MACE-MPA-0 (machine-learned potential) run on hexagonal Cu1 P1 Sr1 (space group No. 194) finished: E_f = -0.83 eV/atom